Crystal  Symmetry  System  Functional  Result
W2Si  I4/mcm  (101) surface  r2SCAN  surface energy 2.63 J/m2
Bi2Ni2Pr  P4/nmm  (112) slab  RPBE  adsorption energy of H by RPBE -0.212 eV; adsorption energy of CO by RPBE -1.46 eV; adsorption energy of H less that of CO by RPBE 1.25 eV
BeHgP4Si2  I-4  -  an optimally tuned hybrid (PBE-based, with a spin-orbit correction)  theoretical excess of the least direct gap over the band gap, by the optimally tuned hybrid 0.26 eV
o-zirconium ruthenium phosphide  -  -  r2SCAN  volume 15.3 Å³/atom
CdPd12Zr3  P4/mmm  -  r2SCAN  density 10.80 g/cm³; energy above competing phases -5 meV/atom; cohesive energy 4.95 eV/atom; states at Fermi level 0.22 per eV per atom
CaO2Zn  Pnma  -  r²SCANh  energy of formation -2.40 eV/atom
Ba3CrO6  Cmc2_1  (110) slab  the study of adsorption in HSE06 (starting from r²SCAN's structures)  adsorption energy of H by HSE06 -1.53 eV
Au4Tl3Sn4  Immm  (011) surface  r2SCAN  adsorption energy of whole NH3 in r2SCAN -0.39 eV
AlInMnSe4  I-4  -  r²SCAN, for its lowest face  surface energy 0.48 J/m²
LaNb2O6  C2/m  -  r2SCAN  density 5.45 g/cm³; energy above competing phases 70 meV/atom; cohesive energy 6.90 eV/atom; states at Fermi level 0.08 per eV per atom
CdGa6Te10  C2  -  r²SCAN+rVV10  energy of formation -0.40 eV/atom
AsGeW  C2/m  -  r2SCAN  shear modulus 114 GPa; Young's modulus 276 GPa
Al2GeSe  P-4m2  -  HSE06  theoretical band gap 1.18 eV
Hf5Hg3  I4/mcm  (001) slab  r2SCAN  work function 3.85 eV
Hg2O7Ru2 pyrochlore  -  (211) slab  r²SCAN+rVV10  work function 6.04 eV
CoScSn  Pnma  -  r2SCAN  largest atomic moment 1.38 μB; magnetisation 0.00 T; size of the spin polarisation at Fermi level 0.00 %; lead of parallel spins over the best other order -61 meV per magnetic atom